First-principles data

- Co5W (space group P-62m), (10-10) face, 3.8 Å thick film: HSE06 (remark: doubtful: the cells may be in different spin or electronic states, so their differences needn't come from the stated change) magnetic moment 1.75 μ_B/atom
- W3HfN2 (space group P4mm), substitutional O on the N site (ON) (next to 4 Hf and 2 W), 1 of 8 replaced: r²SCAN electronic density of states near the Fermi level (within about 0.4 eV) 0.304 states/eV per atom
- Ta5Nb3Mn4In4 (space group I4mm): LDA electronic density of states near the Fermi level (within about 0.4 eV) 0.756 states/eV per atom
- Cr3V (space group Cmcm), (0 0 1) face, 8.1 Å thick film: PBEsol work function 4.87 eV
- Al8CuWTi2 (space group Amm2), substitutional Hg on the Al site (HgAl) (next to 6 Al, 2 Cu, 2 Ti and 2 W), 1 of 24 replaced: r²SCAN ΔE_sub 0.98 eV
- Al3PAs2 (space group Pm), neutral As-site vacancy (VAs) (site 3 of 4), 48-atom cell, μi = μi(pure element): LDA (remark: doubtful: it includes the strain energy of another functional's geometry) defect formation enthalpy ΔHf 4.32 eV
- InNbS2, thin film exposing the (11-20) face, thickness of about 8 Å, with substitution of the outermost Nb by V: r²SCAN work function 4.46 eV
- Zn2Ba4AsP3 (space group P1): N12 (remark: doubtful: it includes the strain energy of another functional's geometry) E_form -0.78 eV per atom